Relaxed structures from a DFT study of CF4 adsorbed on hydroxylated rutile SnO2(110), with 4.7 terminal OH and 4.7 bridging OH per nm²

They can include metastable forms and reference structures, such as a clean host or a free molecule. Learned potentials proposed many of the starting structures, and made any amorphous part.

A slab (CF4H24O108Sn48), relaxed in r2SCAN+rVV10 with the first 90 atoms held:
185
Lattice="11.7086 0 0 4.0184 10.9974 0 0 0 32" pbc="T T F"
H 0.828 0.143 5.003
H 3.453 1.976 5.006
H 6.062 3.806 5
H 8.692 5.643 5.003
H 11.317 7.475 5.007
H 13.927 9.304 5.001
O 2.922 1.295 5.444
O 5.537 3.125 5.444
O 8.164 4.962 5.444
O 10.786 6.794 5.445
O 13.402 8.622 5.445
O 4.319 10.459 5.444
H 6.565 1.755 5.693
H 9.187 3.588 5.692
H 11.807 5.422 5.694
H 2.718 7.256 5.695
H 5.341 9.089 5.694
H 7.963 10.921 5.693
O 7.095 1.01 6.107
O 9.716 2.843 6.107
O 12.337 4.676 6.109
O 3.249 6.51 6.108
O 5.871 8.343 6.108
O 8.492 10.176 6.108
O 9.669 0.12 7.24
O 12.29 1.953 7.241
O 3.202 3.786 7.242
O 5.824 5.619 7.24
O 8.445 7.452 7.241
O 11.066 9.284 7.242
Sn 2.659 1.777 7.392
Sn 5.279 3.61 7.392
Sn 7.901 5.443 7.391
Sn 10.522 7.275 7.392
Sn 13.143 9.109 7.392
Sn 4.056 10.942 7.392
Sn 8.5 1.793 7.465
Sn 11.122 3.626 7.466
Sn 2.034 5.459 7.466
Sn 4.655 7.292 7.465
Sn 7.277 9.125 7.465
Sn 9.898 10.958 7.466
O 4.719 1.633 7.638
O 7.339 3.466 7.635
O 9.961 5.299 7.638
O 12.582 7.132 7.638
O 3.494 8.965 7.635
O 6.116 10.798 7.637
O 7.262 0.776 8.745
O 9.883 2.609 8.745
O 12.504 4.442 8.746
O 3.417 6.274 8.745
O 6.038 8.107 8.745
O 8.659 9.94 8.746
O 11.658 0.071 9.449
O 2.571 1.904 9.449
O 5.192 3.738 9.449
O 7.813 5.571 9.449
O 10.434 7.403 9.45
O 13.056 9.236 9.45
Sn 1.314 0.911 10.747
O 5.114 1.058 10.712
Sn 3.936 2.744 10.747
O 7.735 2.891 10.712
Sn 6.556 4.577 10.747
O 10.356 4.724 10.713
Sn 9.178 6.41 10.747
O 12.977 6.557 10.713
Sn 11.799 8.243 10.747
O 3.89 8.39 10.713
Sn 14.42 10.076 10.748
O 6.511 10.223 10.714
Sn 7.173 0.904 10.802
Sn 9.794 2.737 10.802
Sn 12.415 4.57 10.802
Sn 3.328 6.403 10.802
Sn 5.949 8.236 10.802
Sn 8.57 10.069 10.803
O 9.226 0.759 10.857
O 11.847 2.592 10.857
O 2.76 4.425 10.857
O 5.381 6.258 10.858
O 8.002 8.091 10.858
O 10.623 9.924 10.857
O 2.657 1.782 12.054
O 5.278 3.615 12.054
O 7.899 5.448 12.054
O 10.52 7.28 12.055
O 13.141 9.114 12.055
O 4.054 10.947 12.054
O 7.122 0.976 12.848
O 9.744 2.809 12.848
O 12.365 4.642 12.848
O 3.278 6.475 12.848
O 5.899 8.308 12.848
O 8.52 10.141 12.849
O 9.642 0.165 14.044
O 12.263 1.998 14.044
O 3.175 3.83 14.044
O 5.796 5.663 14.044
O 8.418 7.497 14.044
O 11.039 9.329 14.044
Sn 11.695 0.02 14.1
Sn 2.607 1.853 14.101
Sn 5.228 3.686 14.1
Sn 7.849 5.519 14.099
Sn 10.471 7.351 14.1
Sn 13.092 9.184 14.101
Sn 5.845 0.013 14.156
O 4.666 1.699 14.191
Sn 8.466 1.846 14.154
O 7.287 3.532 14.19
Sn 11.087 3.679 14.155
O 9.909 5.365 14.19
Sn 13.709 5.511 14.154
O 12.53 7.197 14.191
Sn 4.621 7.345 14.155
O 3.442 9.03 14.19
Sn 7.242 9.178 14.155
O 6.064 10.863 14.19
O 7.21 0.851 15.452
O 9.832 2.683 15.451
O 12.454 4.517 15.453
O 3.366 6.347 15.452
O 5.987 8.183 15.453
O 8.608 10.014 15.454
O 11.608 0.146 16.155
O 2.519 1.979 16.158
O 5.14 3.812 16.157
O 7.761 5.646 16.155
O 10.383 7.479 16.157
O 13.003 9.311 16.157
O 5.063 1.119 17.267
O 7.684 2.952 17.263
O 10.306 4.786 17.262
O 12.928 6.619 17.268
O 3.837 8.451 17.259
O 6.462 10.286 17.266
Sn 1.281 0.96 17.438
Sn 3.903 2.793 17.438
Sn 6.524 4.626 17.434
Sn 9.146 6.459 17.434
Sn 11.767 8.291 17.438
Sn 14.387 10.125 17.435
Sn 7.123 0.976 17.51
Sn 9.745 2.808 17.507
Sn 12.366 4.642 17.511
Sn 3.28 6.474 17.509
Sn 5.897 8.31 17.509
Sn 8.521 10.139 17.512
O 9.2 0.801 17.661
O 11.821 2.634 17.662
O 2.734 4.467 17.664
O 5.358 6.301 17.663
O 7.973 8.131 17.666
O 10.598 9.965 17.662
O 2.687 1.742 18.796
O 5.309 3.577 18.795
O 7.938 5.396 18.788
O 10.551 7.24 18.794
O 13.173 9.075 18.795
O 4.083 10.908 18.792
H 3.216 0.997 19.21
H 5.84 2.831 19.208
H 8.473 4.646 19.195
H 11.081 6.493 19.207
H 13.704 8.331 19.208
H 4.615 10.156 19.201
O 6.864 1.46 19.458
O 9.483 3.296 19.455
O 12.1 5.123 19.459
O 3.029 6.963 19.458
O 5.612 8.802 19.453
O 8.267 10.622 19.46
H 6.335 0.78 19.899
H 8.955 2.618 19.9
H 11.567 4.444 19.896
H 2.515 6.279 19.911
H 5.072 8.123 19.882
H 7.754 9.936 19.911
F 8.088 7.527 20.878
F 6.29 6.331 21.091
C 7.459 6.639 21.631
F 8.2 5.546 21.736
F 7.26 7.152 22.837

A slab (CF4H24O108Sn48), relaxed in r2SCAN+rVV10 with the first 90 atoms held:
185
Lattice="11.7086 0 0 4.0184 10.9974 0 0 0 32" pbc="T T F"
H 0.828 0.143 5.003
H 3.453 1.976 5.006
H 6.062 3.806 5
H 8.692 5.643 5.003
H 11.317 7.475 5.007
H 13.927 9.304 5.001
O 2.922 1.295 5.444
O 5.537 3.125 5.444
O 8.164 4.962 5.444
O 10.786 6.794 5.445
O 13.402 8.622 5.445
O 4.319 10.459 5.444
H 6.565 1.755 5.693
H 9.187 3.588 5.692
H 11.807 5.422 5.694
H 2.718 7.256 5.695
H 5.341 9.089 5.694
H 7.963 10.921 5.693
O 7.095 1.01 6.107
O 9.716 2.843 6.107
O 12.337 4.676 6.109
O 3.249 6.51 6.108
O 5.871 8.343 6.108
O 8.492 10.176 6.108
O 9.669 0.12 7.24
O 12.29 1.953 7.241
O 3.202 3.786 7.242
O 5.824 5.619 7.24
O 8.445 7.452 7.241
O 11.066 9.284 7.242
Sn 2.659 1.777 7.392
Sn 5.279 3.61 7.392
Sn 7.901 5.443 7.391
Sn 10.522 7.275 7.392
Sn 13.143 9.109 7.392
Sn 4.056 10.942 7.392
Sn 8.5 1.793 7.465
Sn 11.122 3.626 7.466
Sn 2.034 5.459 7.466
Sn 4.655 7.292 7.465
Sn 7.277 9.125 7.465
Sn 9.898 10.958 7.466
O 4.719 1.633 7.638
O 7.339 3.466 7.635
O 9.961 5.299 7.638
O 12.582 7.132 7.638
O 3.494 8.965 7.635
O 6.116 10.798 7.637
O 7.262 0.776 8.745
O 9.883 2.609 8.745
O 12.504 4.442 8.746
O 3.417 6.274 8.745
O 6.038 8.107 8.745
O 8.659 9.94 8.746
O 11.658 0.071 9.449
O 2.571 1.904 9.449
O 5.192 3.738 9.449
O 7.813 5.571 9.449
O 10.434 7.403 9.45
O 13.056 9.236 9.45
Sn 1.314 0.911 10.747
O 5.114 1.058 10.712
Sn 3.936 2.744 10.747
O 7.735 2.891 10.712
Sn 6.556 4.577 10.747
O 10.356 4.724 10.713
Sn 9.178 6.41 10.747
O 12.977 6.557 10.713
Sn 11.799 8.243 10.747
O 3.89 8.39 10.713
Sn 14.42 10.076 10.748
O 6.511 10.223 10.714
Sn 7.173 0.904 10.802
Sn 9.794 2.737 10.802
Sn 12.415 4.57 10.802
Sn 3.328 6.403 10.802
Sn 5.949 8.236 10.802
Sn 8.57 10.069 10.803
O 9.226 0.759 10.857
O 11.847 2.592 10.857
O 2.76 4.425 10.857
O 5.381 6.258 10.858
O 8.002 8.091 10.858
O 10.623 9.924 10.857
O 2.657 1.782 12.054
O 5.278 3.615 12.054
O 7.899 5.448 12.054
O 10.52 7.28 12.055
O 13.141 9.114 12.055
O 4.054 10.947 12.054
O 7.123 0.976 12.848
O 9.744 2.808 12.848
O 12.366 4.641 12.848
O 3.278 6.474 12.848
O 5.899 8.307 12.848
O 8.521 10.14 12.849
O 9.642 0.164 14.045
O 12.263 1.997 14.045
O 3.176 3.83 14.045
O 5.797 5.663 14.045
O 8.418 7.496 14.045
O 11.039 9.329 14.046
Sn 11.695 0.019 14.102
Sn 2.607 1.852 14.101
Sn 5.229 3.685 14.1
Sn 7.85 5.518 14.099
Sn 10.471 7.351 14.101
Sn 13.092 9.184 14.102
Sn 5.845 0.012 14.155
O 4.667 1.698 14.19
Sn 8.467 1.845 14.156
O 7.288 3.531 14.19
Sn 11.088 3.678 14.156
O 9.91 5.364 14.191
Sn 13.709 5.511 14.156
O 12.53 7.197 14.191
Sn 4.621 7.344 14.155
O 3.443 9.03 14.191
Sn 7.242 9.177 14.156
O 6.064 10.863 14.191
O 7.211 0.849 15.453
O 9.833 2.683 15.454
O 12.454 4.514 15.453
O 3.366 6.348 15.454
O 5.986 8.181 15.454
O 8.608 10.015 15.453
O 11.607 0.145 16.159
O 2.519 1.978 16.158
O 5.141 3.81 16.156
O 7.764 5.644 16.155
O 10.384 7.477 16.158
O 13.005 9.31 16.158
O 5.064 1.119 17.266
O 7.685 2.951 17.264
O 10.308 4.784 17.267
O 12.926 6.617 17.262
O 3.841 8.45 17.27
O 6.461 10.283 17.266
Sn 1.283 0.958 17.439
Sn 3.903 2.791 17.436
Sn 6.526 4.626 17.433
Sn 9.147 6.457 17.438
Sn 11.767 8.29 17.438
Sn 14.388 10.123 17.44
Sn 7.124 0.975 17.511
Sn 9.745 2.808 17.512
Sn 12.368 4.64 17.51
Sn 3.277 6.475 17.512
Sn 5.901 8.306 17.512
Sn 8.521 10.139 17.511
O 9.201 0.8 17.665
O 11.822 2.632 17.666
O 2.736 4.466 17.664
O 5.354 6.298 17.663
O 7.978 8.131 17.662
O 10.598 9.965 17.664
O 2.689 1.742 18.796
O 5.313 3.572 18.79
O 7.931 5.407 18.792
O 10.553 7.239 18.796
O 13.172 9.072 18.796
O 4.087 10.903 18.798
H 3.22 0.995 19.209
H 5.846 2.825 19.203
H 8.459 4.66 19.207
H 11.084 6.494 19.209
H 13.702 8.323 19.207
H 4.617 10.156 19.21
O 6.862 1.465 19.459
O 9.477 3.292 19.46
O 12.112 5.125 19.459
O 3 6.956 19.459
O 5.649 8.79 19.46
O 8.261 10.624 19.458
H 6.334 0.787 19.904
H 8.94 2.616 19.898
H 11.591 4.443 19.905
H 2.469 6.272 19.892
H 5.146 8.098 19.913
H 7.73 9.945 19.898
F 5.615 5.877 20.836
F 3.936 4.579 21.282
F 5.958 3.902 21.648
C 5.148 4.951 21.659
F 5.092 5.447 22.887

A slab (CF4H24O108Sn48), relaxed in r2SCAN+rVV10 with the first 90 atoms held:
185
Lattice="11.7086 0 0 4.0184 10.9974 0 0 0 32" pbc="T T F"
H 0.828 0.143 5.003
H 3.453 1.976 5.006
H 6.062 3.806 5
H 8.692 5.643 5.003
H 11.317 7.475 5.007
H 13.927 9.304 5.001
O 2.922 1.295 5.444
O 5.537 3.125 5.444
O 8.164 4.962 5.444
O 10.786 6.794 5.445
O 13.402 8.622 5.445
O 4.319 10.459 5.444
H 6.565 1.755 5.693
H 9.187 3.588 5.692
H 11.807 5.422 5.694
H 2.718 7.256 5.695
H 5.341 9.089 5.694
H 7.963 10.921 5.693
O 7.095 1.01 6.107
O 9.716 2.843 6.107
O 12.337 4.676 6.109
O 3.249 6.51 6.108
O 5.871 8.343 6.108
O 8.492 10.176 6.108
O 9.669 0.12 7.24
O 12.29 1.953 7.241
O 3.202 3.786 7.242
O 5.824 5.619 7.24
O 8.445 7.452 7.241
O 11.066 9.284 7.242
Sn 2.659 1.777 7.392
Sn 5.279 3.61 7.392
Sn 7.901 5.443 7.391
Sn 10.522 7.275 7.392
Sn 13.143 9.109 7.392
Sn 4.056 10.942 7.392
Sn 8.5 1.793 7.465
Sn 11.122 3.626 7.466
Sn 2.034 5.459 7.466
Sn 4.655 7.292 7.465
Sn 7.277 9.125 7.465
Sn 9.898 10.958 7.466
O 4.719 1.633 7.638
O 7.339 3.466 7.635
O 9.961 5.299 7.638
O 12.582 7.132 7.638
O 3.494 8.965 7.635
O 6.116 10.798 7.637
O 7.262 0.776 8.745
O 9.883 2.609 8.745
O 12.504 4.442 8.746
O 3.417 6.274 8.745
O 6.038 8.107 8.745
O 8.659 9.94 8.746
O 11.658 0.071 9.449
O 2.571 1.904 9.449
O 5.192 3.738 9.449
O 7.813 5.571 9.449
O 10.434 7.403 9.45
O 13.056 9.236 9.45
Sn 1.314 0.911 10.747
O 5.114 1.058 10.712
Sn 3.936 2.744 10.747
O 7.735 2.891 10.712
Sn 6.556 4.577 10.747
O 10.356 4.724 10.713
Sn 9.178 6.41 10.747
O 12.977 6.557 10.713
Sn 11.799 8.243 10.747
O 3.89 8.39 10.713
Sn 14.42 10.076 10.748
O 6.511 10.223 10.714
Sn 7.173 0.904 10.802
Sn 9.794 2.737 10.802
Sn 12.415 4.57 10.802
Sn 3.328 6.403 10.802
Sn 5.949 8.236 10.802
Sn 8.57 10.069 10.803
O 9.226 0.759 10.857
O 11.847 2.592 10.857
O 2.76 4.425 10.857
O 5.381 6.258 10.858
O 8.002 8.091 10.858
O 10.623 9.924 10.857
O 2.657 1.782 12.054
O 5.278 3.615 12.054
O 7.899 5.448 12.054
O 10.52 7.28 12.055
O 13.141 9.114 12.055
O 4.054 10.947 12.054
O 7.123 0.976 12.848
O 9.744 2.809 12.848
O 12.365 4.642 12.848
O 3.277 6.475 12.848
O 5.899 8.308 12.848
O 8.52 10.141 12.848
O 9.642 0.165 14.044
O 12.263 1.998 14.044
O 3.175 3.831 14.044
O 5.796 5.663 14.044
O 8.418 7.496 14.044
O 11.039 9.329 14.044
Sn 11.695 0.02 14.1
Sn 2.607 1.853 14.1
Sn 5.228 3.685 14.1
Sn 7.849 5.518 14.1
Sn 10.471 7.351 14.1
Sn 13.092 9.184 14.1
Sn 5.845 0.013 14.155
O 4.667 1.699 14.19
Sn 8.466 1.846 14.155
O 7.287 3.532 14.19
Sn 11.087 3.679 14.155
O 9.908 5.364 14.191
Sn 13.708 5.512 14.154
O 12.53 7.197 14.19
Sn 4.621 7.345 14.154
O 3.442 9.031 14.19
Sn 7.242 9.178 14.155
O 6.064 10.863 14.19
O 7.21 0.851 15.453
O 9.832 2.683 15.453
O 12.453 4.516 15.453
O 3.365 6.349 15.452
O 5.987 8.182 15.452
O 8.607 10.015 15.453
O 11.608 0.147 16.156
O 2.52 1.979 16.157
O 5.14 3.812 16.157
O 7.761 5.644 16.157
O 10.382 7.477 16.156
O 13.004 9.311 16.155
O 5.064 1.12 17.267
O 7.684 2.953 17.264
O 10.306 4.785 17.267
O 12.926 6.619 17.264
O 3.84 8.452 17.263
O 6.46 10.284 17.265
Sn 1.282 0.96 17.437
Sn 3.903 2.793 17.437
Sn 6.523 4.626 17.437
Sn 9.144 6.458 17.436
Sn 11.765 8.291 17.434
Sn 14.388 10.125 17.434
Sn 7.124 0.976 17.51
Sn 9.744 2.808 17.51
Sn 12.366 4.642 17.51
Sn 3.278 6.475 17.508
Sn 5.899 8.308 17.509
Sn 8.521 10.141 17.511
O 9.2 0.8 17.661
O 11.822 2.634 17.663
O 2.734 4.467 17.662
O 5.354 6.299 17.663
O 7.976 8.132 17.662
O 10.598 9.965 17.66
O 2.687 1.743 18.795
O 5.309 3.576 18.795
O 7.93 5.407 18.795
O 10.55 7.241 18.792
O 13.177 9.07 18.789
O 4.084 10.907 18.794
H 3.218 0.996 19.207
H 5.84 2.83 19.208
H 8.46 4.661 19.207
H 11.082 6.498 19.209
H 13.711 8.319 19.196
H 4.614 10.161 19.207
O 6.868 1.463 19.459
O 9.482 3.289 19.459
O 12.11 5.129 19.458
O 3.013 6.965 19.455
O 5.638 8.79 19.458
O 8.258 10.626 19.457
H 6.348 0.779 19.904
H 8.951 2.609 19.896
H 11.587 4.447 19.905
H 2.474 6.293 19.897
H 5.109 8.11 19.898
H 7.734 9.944 19.901
F 10.911 9.593 20.858
F 12.214 7.93 21.331
C 11.836 9.149 21.694
F 12.88 9.96 21.679
F 11.333 9.1 22.918

A slab (CF4H24O108Sn48), relaxed in r2SCAN+rVV10 with the first 90 atoms held:
185
Lattice="11.7086 0 0 4.0184 10.9974 0 0 0 32" pbc="T T F"
H 0.828 0.143 5.003
H 3.453 1.976 5.006
H 6.062 3.806 5
H 8.692 5.643 5.003
H 11.317 7.475 5.007
H 13.927 9.304 5.001
O 2.922 1.295 5.444
O 5.537 3.125 5.444
O 8.164 4.962 5.444
O 10.786 6.794 5.445
O 13.402 8.622 5.445
O 4.319 10.459 5.444
H 6.565 1.755 5.693
H 9.187 3.588 5.692
H 11.807 5.422 5.694
H 2.718 7.256 5.695
H 5.341 9.089 5.694
H 7.963 10.921 5.693
O 7.095 1.01 6.107
O 9.716 2.843 6.107
O 12.337 4.676 6.109
O 3.249 6.51 6.108
O 5.871 8.343 6.108
O 8.492 10.176 6.108
O 9.669 0.12 7.24
O 12.29 1.953 7.241
O 3.202 3.786 7.242
O 5.824 5.619 7.24
O 8.445 7.452 7.241
O 11.066 9.284 7.242
Sn 2.659 1.777 7.392
Sn 5.279 3.61 7.392
Sn 7.901 5.443 7.391
Sn 10.522 7.275 7.392
Sn 13.143 9.109 7.392
Sn 4.056 10.942 7.392
Sn 8.5 1.793 7.465
Sn 11.122 3.626 7.466
Sn 2.034 5.459 7.466
Sn 4.655 7.292 7.465
Sn 7.277 9.125 7.465
Sn 9.898 10.958 7.466
O 4.719 1.633 7.638
O 7.339 3.466 7.635
O 9.961 5.299 7.638
O 12.582 7.132 7.638
O 3.494 8.965 7.635
O 6.116 10.798 7.637
O 7.262 0.776 8.745
O 9.883 2.609 8.745
O 12.504 4.442 8.746
O 3.417 6.274 8.745
O 6.038 8.107 8.745
O 8.659 9.94 8.746
O 11.658 0.071 9.449
O 2.571 1.904 9.449
O 5.192 3.738 9.449
O 7.813 5.571 9.449
O 10.434 7.403 9.45
O 13.056 9.236 9.45
Sn 1.314 0.911 10.747
O 5.114 1.058 10.712
Sn 3.936 2.744 10.747
O 7.735 2.891 10.712
Sn 6.556 4.577 10.747
O 10.356 4.724 10.713
Sn 9.178 6.41 10.747
O 12.977 6.557 10.713
Sn 11.799 8.243 10.747
O 3.89 8.39 10.713
Sn 14.42 10.076 10.748
O 6.511 10.223 10.714
Sn 7.173 0.904 10.802
Sn 9.794 2.737 10.802
Sn 12.415 4.57 10.802
Sn 3.328 6.403 10.802
Sn 5.949 8.236 10.802
Sn 8.57 10.069 10.803
O 9.226 0.759 10.857
O 11.847 2.592 10.857
O 2.76 4.425 10.857
O 5.381 6.258 10.858
O 8.002 8.091 10.858
O 10.623 9.924 10.857
O 2.657 1.782 12.054
O 5.278 3.615 12.054
O 7.899 5.448 12.054
O 10.52 7.28 12.055
O 13.141 9.114 12.055
O 4.054 10.947 12.054
O 7.123 0.976 12.848
O 9.744 2.809 12.848
O 12.366 4.642 12.848
O 3.278 6.475 12.848
O 5.899 8.308 12.848
O 8.52 10.141 12.848
O 9.642 0.165 14.044
O 12.263 1.998 14.044
O 3.176 3.831 14.044
O 5.797 5.664 14.044
O 8.418 7.497 14.044
O 11.039 9.33 14.044
Sn 11.695 0.02 14.1
Sn 2.607 1.853 14.1
Sn 5.229 3.686 14.1
Sn 7.85 5.519 14.099
Sn 10.471 7.352 14.1
Sn 13.092 9.185 14.101
Sn 5.845 0.013 14.155
O 4.667 1.699 14.19
Sn 8.466 1.846 14.154
O 7.287 3.532 14.19
Sn 11.087 3.68 14.154
O 9.909 5.365 14.19
Sn 13.709 5.512 14.155
O 12.53 7.198 14.19
Sn 4.621 7.345 14.155
O 3.443 9.031 14.19
Sn 7.242 9.178 14.155
O 6.064 10.864 14.19
O 7.211 0.851 15.453
O 9.832 2.684 15.452
O 12.454 4.516 15.452
O 3.366 6.35 15.452
O 5.987 8.183 15.453
O 8.608 10.016 15.453
O 11.607 0.146 16.157
O 2.52 1.979 16.157
O 5.14 3.812 16.156
O 7.762 5.645 16.154
O 10.384 7.479 16.156
O 13.005 9.311 16.157
O 5.064 1.12 17.267
O 7.684 2.953 17.264
O 10.306 4.786 17.263
O 12.927 6.619 17.265
O 3.84 8.452 17.267
O 6.461 10.285 17.265
Sn 1.282 0.961 17.437
Sn 3.903 2.793 17.437
Sn 6.524 4.627 17.433
Sn 9.146 6.46 17.433
Sn 11.767 8.293 17.438
Sn 14.388 10.125 17.437
Sn 7.124 0.977 17.51
Sn 9.745 2.809 17.508
Sn 12.366 4.643 17.51
Sn 3.279 6.475 17.509
Sn 5.9 8.309 17.51
Sn 8.521 10.141 17.51
O 9.201 0.802 17.661
O 11.821 2.634 17.663
O 2.735 4.467 17.663
O 5.356 6.3 17.66
O 7.977 8.132 17.662
O 10.598 9.966 17.663
O 2.688 1.742 18.795
O 5.309 3.576 18.793
O 7.934 5.405 18.789
O 10.55 7.242 18.794
O 13.173 9.075 18.795
O 4.085 10.908 18.795
H 3.218 0.996 19.208
H 5.841 2.833 19.209
H 8.467 4.655 19.196
H 11.08 6.495 19.207
H 13.703 8.327 19.207
H 4.616 10.161 19.208
O 6.867 1.462 19.459
O 9.481 3.299 19.456
O 12.103 5.124 19.458
O 3.017 6.96 19.456
O 5.642 8.794 19.459
O 8.261 10.622 19.459
H 6.343 0.78 19.902
H 8.943 2.626 19.898
H 11.572 4.443 19.897
H 2.496 6.277 19.901
H 5.121 8.109 19.901
H 7.735 9.939 19.9
F 5.658 5.94 20.852
F 6.999 4.315 21.351
F 7.626 6.367 21.644
C 6.6 5.535 21.69
F 6.11 5.505 22.919
